LDA run on Ta2Zr2Ru (I4/mmm) finished: density of electronic states g(E) within roughly 0.2 eV on either side of the Fermi level = 1.021 states/eV per atom